{"formula": "Al3YN4", "sg": "#8", "case": "Au_Y defect, atomically ordered alloy", "xc": "DD-RSH-CAM", "remark": "spin-orbit coupling matters here, and is left out; less sure for a partly filled d or f shell", "(2+/0) charge transition level above the VBM [eV]": 1.54, "(2+/0) charge transition level below the CBM [eV]": 2.72, "acceptor ionization energy (0/-) [eV]": 2.06, "(0/-) charge transition level below the CBM [eV]": 2.20, "(-/2-) charge transition level above the VBM [eV]": 2.81, "(-/2-) charge transition level below the CBM [eV]": 1.45}
{"formula": "lone In adatom on free-standing Cairo-pentagonal monolayer PdSe2", "xc": "dielectric-dependent range-separated hybrid r2SCAN", "remark": "such values missed their lab check", "(+/0) charge transition level above the VBM [eV]": 1.47, "donor ionization energy (+/0) [eV]": 1.34, "ε(+1/0) vs. vacuum [eV]": -4.83, "acceptor ionization energy (0/-) [eV]": 2.08, "(0/-) charge transition level below the CBM [eV]": 0.72, "ε(0/-1) vs. vacuum [eV]": -4.22}
{"formula": "hexagonal lanthana", "sg": "#164", "case": "Hf_La–V_La complex, minimum-energy configuration at every charge state", "xc": "HSE06", "remark": "not checked against measurements", "(0/2-) charge transition level above the VBM [eV]": 1.66, "pressure coefficient of ε(0/-2) − EV [meV/GPa]": 1, "pressure coefficient of the (0/-2) transition level relative to the conduction band, as depth below the CBM [meV/GPa]": 4}
{"formula": "luzonite Ga3AlAs4", "sg": "P-43m", "case": "Au on Al's site, an ordered alloy", "xc": "r2SCAN with HSE06 band edges", "remark": "not converged with the cell's size; spin-orbit coupling matters here, and is left out; less sure for a partly filled d or f shell; a lower state may be missing", "acceptor ionization energy (0/-) [eV]": 0.48, "(0/-) charge transition level below the CBM [eV]": 1.19}
{"formula": "Ga7AlAs8", "sg": "F-43m", "case": "F on As's site, an ordered alloy, on the 16e site with 1 Al + 3 Ga neighbours at a mean 2.45 Å", "xc": "r2SCAN with HSE06 band edges", "remark": "spin-orbit coupling matters here, and is left out", "(2+/0) charge transition level above the VBM [eV]": 0.56, "(2+/0) charge transition level below the CBM [eV]": 0.92}
{"formula": "gallium nitride", "case": "O_N–H_i complex, total magnetic moment 0 μB for q = +2 and 1 μB for q = +1, metastable configuration at q = +2", "xc": "r2SCAN", "remark": "one charge is never the lowest (negative U); the pair isn't bound at some charges; this method missed its lab check", "(2+/+) charge transition level above the VBM [eV]": 2.24, "(2+/+) charge transition level below the CBM [eV]": 0.12}
{"formula": "anatase titanium dioxide", "case": "Sn_Ti defect, overall spin moment 1 μB when the defect charge is +1, 0 μB when it is 0", "xc": "DD-r2SCAN", "remark": "the host itself traps this carrier about as well", "(+/0) charge transition level above the VBM [eV]": 0.80, "donor ionization energy (+/0) [eV]": 3.17}
{"formula": "monoclinic hafnia", "sg": "#14", "case": "N_O–Ta_Hf complex, O site surrounded by 3 Hf atoms averaging 2.08 Å away, m_tot(q = +2) = 0 μB, m_tot(q = +1) = 1 μB", "xc": "DD-r2SCAN", "remark": "one charge is never the lowest (negative U)", "(2+/+) charge transition level above the VBM [eV]": 1.67, "(2+/+) charge transition level below the CBM [eV]": 4.91}
{"formula": "ordered Mg0.75Cd0.25Te", "sg": "#215", "case": "Gd_Mg defect, atomically ordered alloy", "xc": "r2SCAN+rVV10 with HSE06 band edges", "remark": "the carriers may be the host's own; spin-orbit coupling matters here, and is left out; the host's gap may be too narrow; this method missed its lab check; 4f levels left out", "(+/-) charge transition level above the VBM [eV]": 2.50, "(+/-) charge transition level below the CBM [eV]": 0.25}
{"formula": "gallium arsenide", "case": "As_Ga–B_Ga complex, minimum-energy configuration at every charge state", "xc": "DD-r2SCAN", "(2+/+) charge transition level above the VBM [eV]": 0.31, "pressure coefficient of ε(+2/+1) − EV [meV/GPa]": 6, "pressure coefficient of the (+2/+1) transition level relative to the conduction band, as depth below the CBM [meV/GPa]": 108}
{"formula": "ordered Ga0.5Al0.5Sb", "sg": "#115", "case": "Zr_Ga defect, atomically ordered alloy", "xc": "r2SCAN+rVV10 with HSE06 band edges", "remark": "spin-orbit coupling matters here, and is left out; less sure for a partly filled d or f shell; this method missed its lab check", "(+/0) charge transition level above the VBM [eV]": 0.66, "donor ionization energy (+/0) [eV]": 0.44}
{"formula": "silicon carbodiimide nitride", "sg": "#41", "case": "Ni_i defect", "xc": "HSE06", "remark": "a lower state may be missing; less sure for a partly filled d or f shell; the host's gap may be too narrow; this method missed its lab check", "(2+/+) charge transition level above the VBM [eV]": 1.45, "(2+/+) charge transition level below the CBM [eV]": 4.34, "(+/0) charge transition level above the VBM [eV]": 3.31, "donor ionization energy (+/0) [eV]": 2.47, "acceptor ionization energy (0/-) [eV]": 4.08, "(0/-) charge transition level below the CBM [eV]": 1.70}
{"formula": "β-gallium(III) oxide", "sg": "#12", "case": "C_O–H_i complex, O site surrounded by 3 Ga atoms averaging 1.91 Å away, m_tot(q = 0) = 1 μB, m_tot(q = -1) = 0 μB", "xc": "r2SCAN", "remark": "one charge is never the lowest (negative U); this method missed its lab check", "acceptor ionization energy (0/-) [eV]": 1.70, "(0/-) charge transition level below the CBM [eV]": 1.32}
{"formula": "YAG (Y3Al5O12)", "sg": "Ia-3d", "case": "Rh on Y's site", "xc": "r2SCAN with HSE06 band edges", "remark": "less sure for a partly filled d or f shell; the host's gap may be too narrow", "(2+/+) charge transition level above the VBM [eV]": 0.92, "(2+/+) charge transition level below the CBM [eV]": 5.33, "(+/0) charge transition level above the VBM [eV]": 2.04, "donor ionization energy (+/0) [eV]": 4.21, "acceptor ionization energy (0/-) [eV]": 3.07, "(0/-) charge transition level below the CBM [eV]": 3.18}
{"formula": "rocksalt lead selenide", "sg": "#225", "case": "Fe_Pb defect", "xc": "r2SCAN+rVV10 with HSE06 band edges", "remark": "spin-orbit coupling matters here, and is left out; less sure for a partly filled d or f shell; this method missed its lab check", "(+/0) charge transition level above the VBM [eV]": 0.19, "donor ionization energy (+/0) [eV]": 0.53}
{"formula": "HfZrO4", "sg": "Cmmm", "case": "Re on Zr's site", "xc": "r2SCAN with HSE06 band edges", "remark": "spin-orbit coupling matters here, and is left out; less sure for a partly filled d or f shell; the host's gap may be too narrow", "acceptor ionization energy (0/-) [eV]": 4.19, "(0/-) charge transition level below the CBM [eV]": 1.11, "(-/2-) charge transition level above the VBM [eV]": 4.63, "(-/2-) charge transition level below the CBM [eV]": 0.67}